DFT results

| Compound | Space group | Method | N(EF) with SOC [per eV per atom] | Cohesion energy calculated with SO coupling [eV atom⁻¹] |
|---|---|---|---|---|
| NiIrB | Fdd2, no. 43 | r2SCAN | 0.59 | 5.93 |
| FeRhPtCu | F-43m, no. 216 | r2SCAN | 0.29 | 4.95 |